First-principles data

PBE predicts that AgNiAl<sub>3</sub> intermetallic in P3m1 has a bulk resistivity × MFP, c direction of 19.87 10⁻¹⁶ Ω m².